Task: estimate the the study of a defect (r2SCAN, against HSE06's band edges, with one trapped carrier's self-interaction removed) result for P incorporated on the S sublattice in DyAuS2 (No. 166).
Answer: mid-gap defect formation energy in the most favourable chemical-potential limit 2.39 eV